Simulation summary

LDA predicts that V2NbSb (vanadium niobium antimonide) [Ama2, No. 40] (remark: doubtful: it includes the strain energy of another functional's geometry) has an E_form of -0.2 eV/atom.
LC-ωPBE predicts that ordered Sc0.75Ga0.25N [C2/m, No. 12] has a calculated direct gap Eg,dir of 7.327 eV.
EAM (force field) gives MoPt2-type WPt2 (uniaxial strain ∥ [100]: -2.25%) (remark: without LO-TO splitting) a maximum zone-center phonon frequency (no LO-TO splitting) of 135 cm^-1.
PBEsol gives LaRuCoAs2 (lanthanum ruthenium cobalt arsenide) [I-4m2, No. 119] an elastic stiffness constant C33 of 118.5 GPa, an elastic stiffness constant C44 of 47.94 GPa, an unscreened plasma energy averaged over polarisation directions of 3.288 eV, an in-plane Drude plasma frequency of 3.113 eV, an intraband plasma frequency ωp (E ∥ c) of 3.611 eV and a direction-averaged ρλ of 20.84 10⁻¹⁶ Ω m².
r2SCAN gives the Co-Ni-Al compound Co2NiAl [P4/mmm, No. 123] (ε = -3% along [110], all other strain components zero) an average DOS within approximately ±0.2 eV of the Fermi level of 0.652 states/eV per atom, a Fermi-surface average of vF of 2.575 10⁵ m/s, a spin polarization P close to the Fermi level of -65.32 %, a highest spin magnetic moment among all atomic sites of 1.668 Bohr magnetons, an E_strain of 14.41 meV/atom and a uniaxial tensile stress (negative in compression) of -14.17 GPa.
BEEF-vdW predicts that TeAsCl [P3m1, No. 156] has an elastic stiffness constant C13 of 6.05 GPa, an elastic stiffness constant C33 of 13.69 GPa, an elastic stiffness constant C44 of 5.83 GPa and an isotropic Poisson ratio (VRH) of 0.217.
RS-DDH predicts that Cs2InGaSe4 [C2] has a calculated band gap Eg of 3.9 eV.
r2SCAN gives Cs2AsBr5 [I4mm] a mean high-frequency relative permittivity of 3.182, a polarization-averaged long-wavelength refractive index of 1.784 and an extraordinary minus ordinary refractive index of -0.171.
HSE06 predicts that the Nb-Ni compound NbNi2 [Cmcm, No. 63] ((001) plane strained biaxially by +1.6%) has a calculated band gap Eg of 0.0 eV.
HSE06 gives ordered SrCaMgSbAs0.5P0.5 [Cm, No. 8] a ρ of 3.780 g/cm³, a mean nearest-neighbour (NN) spacing of 2.883 angstrom, a lattice parameter along the a axis of 17.59 angstrom, a cell length b of 4.527 angstrom, a unit cell dimension c of 7.212 angstrom and an angle between the a and c axes of the conventional cell of 90.96 °.
r2SCAN+rVV10+SOC predicts that ordered Cd0.75Hg0.25S0.5Te0.5 [P3m1, No. 156] (uniaxial strain ∥ [0001]: +2%) has a cell volume per atom of 30 A^3/atom.
PBEsol predicts that the Ti-Pt-Pd compound Ti2PtPd [P4/mmm, No. 123] has a min. optical phonon freq. at Γ (imag. as negative) of 86.56 cm^-1, a phonon-induced electrical resistivity parallel to the basal plane at 300 K of 19.62 μΩ-cm, a phonon resistivity ρph parallel to c at T = 300 K of 14.43 μΩ-cm, a λe-ph of 0.498 and an electron mean free path at 300 K of 4.174 nm.
HSE06 predicts that YScNi4Ga2 [P-6m2] has an average DOS within approximately ±0.2 eV of the Fermi level of 0.469 states/eV per atom.
vdW-DF3-opt1 predicts that the Hf-Rh-Pt-Mg compound HfRhPtMg [I-4m2, No. 119] has a cell volume per atom of 16 A^3/atom.
SevenNet-l3i5 (machine-learned potential) predicts that IrAlO4 (iridium aluminum oxide) [I41md, No. 109] has a min. optical phonon freq. at Γ (imag. as negative) of 151.8 cm^-1.
HSE06+D3 gives LaPtI (lanthanum platinum iodide) [P-3m1, No. 164] a min. optical phonon freq. at Γ (imag. as negative) of 43.08 cm^-1.